PBEsol + non-self-consistent spin-orbit coupling on rescaled r2SCAN geometries predicts that a free-standing 1.13 nm thick (100) film of HfN (Fm-3m) (5 atomic layers, 300 K, current along [001]) (remark: not checked against measurements) has a ballistic conductance per width of 12.8 G₀/nm, a ballistic conductance per cross-sectional area of 0.886 ×10¹⁵ S/m², a ratio to the bulk's ballistic conductance per area of 0.844 and a ratio to the bulk's conductivity (at the same constant relaxation time) of 0.715.

PBEsol + non-self-consistent spin-orbit coupling on rescaled r2SCAN geometries predicts that a suspended (101)-oriented film, 0.45 nm in thickness, of Al₃Hf (I4/mmm) (D0₂₂ phase, N = 5 layers, Al-terminated both sides, cut at 0.90 Å above the next Al layer, 300 K, j ∥ [010]) (remark: not checked against measurements) has a ballistic conductance per width (Fermi level shifted by -0.2 eV) of 3.19 G₀/nm, a ballistic conductance per width (Fermi level shifted by -0.1 eV) of 3.46 G₀/nm, a ballistic conductance per width (Fermi level shifted by +0.1 eV) of 5.40 G₀/nm and a ballistic conductance per width (Fermi level shifted by +0.2 eV) of 5.29 G₀/nm.

RPBE on rescaled r2SCAN geometries predicts that a suspended (0001)-oriented film, 1.9 nm in thickness, of VSi₂ (P6₂22) (9-layer slab at 300 K, current in the [11-20] direction) (remark: not checked against measurements) has a ballistic conductance per width of 7.92 G₀/nm, a ballistic conductance per cross-sectional area of 0.320 ×10¹⁵ S/m², a ratio to the bulk's ballistic conductance per area of 0.767, a ratio to the bulk's conductivity (at the same constant relaxation time) of 0.708 and a share of the ballistic conductance in the majority spin channel of 47 %.

RPBE on rescaled r2SCAN geometries predicts that a suspended (10-10)-oriented film, 1.61 nm in thickness, of TaSi₂ (P6₂22) (23 atomic layers, symmetric Si termination, as-cut d12 = 0.66 Å to the subsurface Si layer, T = 300 K, I ∥ [1-210]) (remark: not checked against measurements) has a ballistic conductance per width (Fermi level shifted by -0.2 eV) of 4.64 G₀/nm, a ballistic conductance per width (Fermi level shifted by -0.1 eV) of 4.66 G₀/nm, a ballistic conductance per width (Fermi level shifted by +0.1 eV) of 5.28 G₀/nm and a ballistic conductance per width (Fermi level shifted by +0.2 eV) of 4.59 G₀/nm.

RPBE on rescaled r2SCAN geometries predicts that a free-standing 0.83 nm thick (110) film of OsSi (Pm-3m) (4 atomic layers, 300 K, current along [001]) (remark: not checked against measurements) has a ballistic conductance per width (Fermi level shifted by -0.2 eV) of 8.38 G₀/nm, a ballistic conductance per width (Fermi level shifted by -0.1 eV) of 7.83 G₀/nm, a ballistic conductance per width (Fermi level shifted by +0.1 eV) of 8.56 G₀/nm and a ballistic conductance per width (Fermi level shifted by +0.2 eV) of 8.19 G₀/nm.

PBEsol + non-self-consistent spin-orbit coupling on rescaled r2SCAN geometries gives a suspended (10-10)-oriented film, 0.44 nm in thickness, of Ta₂N (P-3m1) (5 atomic layers, symmetric Ta termination, as-cut d12 = 0.89 Å to the subsurface Ta layer, T = 300 K, I ∥ [0001]) (remark: not checked against measurements) a ballistic conductance per width of 5.09 G₀/nm, a ballistic conductance per cross-sectional area of 0.893 ×10¹⁵ S/m², a ratio to the bulk's ballistic conductance per area of 1.04 and a ratio to the bulk's conductivity (at the same constant relaxation time) of 0.317.

PBEsol on rescaled r2SCAN geometries gives a suspended (100)-oriented film, 1.47 nm in thickness, of Cu₃Al (Pmmn) (7 atomic planes, setting with b longer than a, at 300 K, conduction along [001]) (remark: not checked against measurements) a ballistic conductance per width of 16.9 G₀/nm, a ballistic conductance per cross-sectional area of 0.894 ×10¹⁵ S/m², a ratio to the bulk's ballistic conductance per area of 0.934 and a ratio to the bulk's conductivity (at the same constant relaxation time) of 0.855.

DFT-r2SCAN predicts that a suspended (0001)-oriented film, 0.72 nm in thickness, of TaN (P-6m2) (thickness 5 atomic layers, two Ta-terminated surfaces, plus an ordered top-side F adlayer, areal density 6.7 at./nm², T = 300 K, I ∥ [11-20]) (remark: not checked against measurements; magnetic here, unlike the bulk, perhaps spuriously; functionals differ widely on its moments; not relaxed again in its lowest spin state; another spin state competes) has a ballistic conductance per width (Fermi level shifted by -0.2 eV) of 5.48 G₀/nm, a ballistic conductance per width (Fermi level shifted by -0.1 eV) of 4.76 G₀/nm, a ballistic conductance per width (Fermi level shifted by +0.1 eV) of 3.14 G₀/nm and a ballistic conductance per width (Fermi level shifted by +0.2 eV) of 2.61 G₀/nm.

PBEsol + non-self-consistent spin-orbit coupling on rescaled r2SCAN geometries gives a suspended (001)-oriented film, 1.82 nm in thickness, of HfSi₂ (Cmcm) (10-layer slab at 300 K, current in the [100] direction) (remark: not checked against measurements) a ballistic conductance per width of 5.83 G₀/nm, a ballistic conductance per cross-sectional area of 0.250 ×10¹⁵ S/m², a ratio to the bulk's ballistic conductance per area of 0.677 and a ratio to the bulk's conductivity (at the same constant relaxation time) of 0.465.

PBEsol on rescaled r2SCAN geometries gives a free-standing 3.01 nm thick (0001) film of Ti (P63/mmc) (13 atomic layers, 300 K, current along [11-20]) (remark: not checked against measurements; functionals differ widely on its moments) a ballistic conductance per width of 28.7 G₀/nm, a ballistic conductance per cross-sectional area of 0.746 ×10¹⁵ S/m², a ratio to the bulk's ballistic conductance per area of 1.14, a ratio to the bulk's conductivity (at the same constant relaxation time) of 0.975 and a share of the ballistic conductance in the majority spin channel of 50 %.

DFT-PBEsol predicts that a free-standing 0.68 nm thick (111) film of Pt (Fm-3m) (3 atomic layers, with 7.5 N atoms/nm² adsorbed in an ordered layer on the top face, 300 K, current along [10-1]) (remark: not checked against measurements; the adsorbed layer is unstable against desorbing as molecules) has a ballistic conductance per width of 8.17 G₀/nm, a ballistic conductance per cross-sectional area of 0.933 ×10¹⁵ S/m², a ratio to the bulk's ballistic conductance per area of 0.436, a ratio to the bulk's conductivity (at the same constant relaxation time) of 0.268 and a ratio to the clean film's ballistic conductance (along the same crystal direction) of 0.488.

RPBE on rescaled r2SCAN geometries gives a free-standing 0.79 nm thick (100) film of PtAl2 (Fm-3m) (5 atomic layers, both faces Al-terminated, 300 K, current along [011]) (remark: not checked against measurements) a ballistic conductance per width (Fermi level shifted by -0.2 eV) of 7.07 G₀/nm, a ballistic conductance per width (Fermi level shifted by -0.1 eV) of 7.61 G₀/nm, a ballistic conductance per width (Fermi level shifted by +0.1 eV) of 8.08 G₀/nm and a ballistic conductance per width (Fermi level shifted by +0.2 eV) of 8.15 G₀/nm.

RPBE on rescaled PBEsol geometries gives a suspended (111)-oriented film, 4 nm in thickness, of Co (Fm-3m) (20-layer slab at 300 K, current in the [1-21] direction) (remark: not checked against measurements; a lower magnetic state may have been missed) a ballistic conductance per width (Fermi level shifted by -0.2 eV) of 59.5 G₀/nm, a ballistic conductance per width (Fermi level shifted by -0.1 eV) of 62.3 G₀/nm, a ballistic conductance per width (Fermi level shifted by +0.1 eV) of 67.5 G₀/nm and a ballistic conductance per width (Fermi level shifted by +0.2 eV) of 71.2 G₀/nm.

RPBE on rescaled r2SCAN geometries gives a suspended (0001)-oriented film, 1.12 nm in thickness, of Re (P6₃/mmc) (5-layer slab at 300 K, current in the [1-100] direction) (remark: not checked against measurements) a ballistic conductance per width of 18.4 G₀/nm, a ballistic conductance per cross-sectional area of 1.27 ×10¹⁵ S/m², a ratio to the bulk's ballistic conductance per area of 1.15 and a ratio to the bulk's conductivity (at the same constant relaxation time) of 1.29.

PBEsol + non-self-consistent spin-orbit coupling on rescaled r2SCAN geometries predicts that a free-standing 0.42 nm thick (11-20) film of Pd2Al3 (P-3m1) (2 atomic layers, 300 K, current along [1-100]) (remark: not checked against measurements) has a ballistic conductance per width (Fermi level shifted by -0.2 eV) of 4.97 G₀/nm, a ballistic conductance per width (Fermi level shifted by -0.1 eV) of 5.43 G₀/nm, a ballistic conductance per width (Fermi level shifted by +0.1 eV) of 4.57 G₀/nm and a ballistic conductance per width (Fermi level shifted by +0.2 eV) of 4.03 G₀/nm.